HSE06 run on cubic AlV₄Se₈ in F4̄3m, No. 216, (001) face, t_film = 10.1 Å finished: maximum local spin moment = 1.983 μB
vdW-DF-cx run on orthorhombic FeGeOSe in Pca2₁, No. 29 (remark: not the ground state) finished: maximum local spin moment = 3.490 μB
r2SCAN run on trigonal NiSrTeO₆ in P312, No. 149, (112̄0) face, t_film = 5.0 Å finished: maximum local spin moment = 0.939 μB
r2SCAN+rVV10 run on orthorhombic CoAuNa₂O₄ in Amm2, No. 38 (remark: not the ground state) finished: maximum local spin moment = 1.617 μB